First-principles data

r2SCAN+D3(BJ) predicts that Cl6Li2Os (R-3) has a maximum local spin moment of 1.313 μ_B.
TPSS gives ReIr3 (P63/mmc) a formation energy per atom of -0.13 eV atom⁻¹.
HSE06 gives CdMgSe7Zn5 (R3m) a calculated band gap of 2.10 eV.
HSE06 gives AlAs3In3P (Pmm2) a calculated minimum direct band gap of 1.031 eV.